Calculated properties

Compound, Case, Functional, Remark, Result
"regular Si–Si bond with a single additional F atom, near the SiO₂/Si-strained Si₀.₇₅Ge₀.₂₅(001) interface", "Si₀.₇₅Ge₀.₂₅ side of interface 1, d = 1.6 Å", TASK, one site in one model; its depth differs with its charge; the same calculation in HSE06 missed its lab check, (+1/-1) charge transition level above the VBM of Si₀.₇₅Ge₀.₂₅ 0.27 eV
Cu on Si's site near the interface of pseudomorphic Si0.75Ge0.25 on Si(001), "site with 4 bonded Si neighbours, 2.0 Å into Si from interface 1", r2SCAN, one site in one model, (0/-1) charge transition level above the VBM of Si₀.₇₅Ge₀.₂₅ 0.08 eV; (-1/-2) charge transition level above the VBM of Si₀.₇₅Ge₀.₂₅ 0.49 eV
regular Hf atom (as a self-trapping site) near the interface of HfO2/SiO2 on Si0.75Ge0.25(001) strained to Si, "0.7 Å into the amorphous SiO2 from interface 2, the first interface of SiO2 with HfO2, at a site bonded to 5 O", r2SCAN, one site in one model; one charge is only metastable; the same calculation in HSE06 missed its lab check, (0/-1) charge transition level above the VBM of Si₀.₇₅Ge₀.₂₅ 1.12 eV